PET-OMat-S (machine-learned potential) predicts that a (110)-oriented surface of MgCu₂In intermetallic (Fm3̄m, cubic) (8.9 Å film) has a surface energy of 0.80 J/m².

GAM gives a (110)-oriented surface of Ta₃WMo₂ intermetallic (P4/mmm, tetragonal) (9.0 Å film) (remark: doubtful: it includes the strain energy of another functional's geometry) a surface energy of 3.33 J/m².

PBEsol+D3(BJ) gives a (010)-oriented surface of indium gallium aluminum antimonide InGaAl₃Sb₅ (Imm2, orthorhombic) (8.8 Å film) (remark: doubtful: it includes the strain energy of another functional's geometry) a surface energy of 0.80 J/m².

r2SCAN gives the (001) surface of Ti4PdS8 (I-4m2) (9.9 Å film) a surface energy of 0.36 J/m².

LDA gives the (10-10) surface of Cu7Zn2 (P-62m) (18.0 Å film) (remark: doubtful: it includes the strain energy of another functional's geometry) a surface energy of 1.68 J/m².

r2SCAN gives the (010) surface of Sc2Te3 (P21/m) (8.1 Å film) a surface energy of 0.56 J/m².

SCAN+rVV10 predicts that a (101)-oriented surface of MgTi intermetallic (P4/nmm, tetragonal) (8.2 Å film) (remark: doubtful: it includes the strain energy of another functional's geometry) has a surface energy of 1.57 J/m².

PET-MAD-S 1.6 (machine-learned potential) gives the (101) surface of Nb2MoGa2 (P4/mbm) (6.2 Å film) a surface energy of 2.49 J/m².

HSE06 predicts that a (100)-oriented surface of Cu₂SiS₃ (Cmc2₁, orthorhombic) (16.2 Å film) has a surface energy of 0.16 J/m².

LDA gives the (110) surface of WRhPt (I4mm) (7.8 Å film) (remark: doubtful: it includes the strain energy of another functional's geometry) a surface energy of 3.36 J/m².

PBEsol predicts that the (10-10) surface of Po (R-3m) (9.6 Å film) has a surface energy of 0.42 J/m².

r2SCAN predicts that a (110)-oriented surface of Sc₅PtAu₄ intermetallic (P4/mmm, tetragonal) (7.1 Å film) has a surface energy of 1.25 J/m².

r2SCAN predicts that the (11-20) surface of CdHg4Se2Te3 (R3m) (6.8 Å film) has a surface energy of 0.19 J/m².

PBEsol gives the (10-10) surface of La3Pt2CuIn3 (P-62m) (20.0 Å film) a surface energy of 1.24 J/m².

MACE-MPA-0 (machine-learned potential) predicts that a (101)-oriented surface of ThCr2Si2-type BaRu₂As₂ (I4/mmm, tetragonal) (3.9 Å film) has a surface energy of 1.07 J/m².

PBEsol gives the (100) surface of Mn3Ni (I4/mmm) (7.0 Å film) (remark: doubtful) a surface energy of 3.32 J/m².

r2SCAN+D3(BJ) predicts that the (11-20) surface of BaIrAlO6 (P312) (7.6 Å film) has a surface energy of 0.89 J/m².

LDA predicts that a (010)-oriented surface of Sc₂ZrCoCu₂Al₃ (Amm2, orthorhombic) (22.6 Å film) (remark: doubtful: it includes the strain energy of another functional's geometry) has a surface energy of 1.72 J/m².

HSE06 gives a (112̄0)-oriented surface of hafnium tantalum molybdenum carbide HfTa₂MoC₃ (R3m, rhombohedral) (4.7 Å film) (remark: doubtful: it includes the strain energy of another functional's geometry) a surface energy of 3.46 J/m².

r2SCAN predicts that the (010) surface of Ta5Rh (Cmmm) (13.6 Å film) has a surface energy of 2.98 J/m².

HSE12s gives a (100)-oriented surface of Ta₃NbV intermetallic (C2/m, monoclinic) (13.2 Å film) (remark: doubtful: it includes the strain energy of another functional's geometry) a surface energy of 2.81 J/m².

rVV10 gives a (110)-oriented surface of CoPdNi₂ intermetallic (P4/mmm, tetragonal) (9.1 Å film) (remark: doubtful: it includes the strain energy of another functional's geometry) a surface energy of 2.12 J/m².

MACE-MPA-0 (machine-learned potential) predicts that a (112̄0)-oriented surface of FeCoPtNi intermetallic (R3m, rhombohedral) (3.9 Å film) has a surface energy of 2.14 J/m².

PET-OMAD-S (machine-learned potential) gives the (110) surface of Hf3GaN (Cmcm) (6.4 Å film) a surface energy of 2.10 J/m².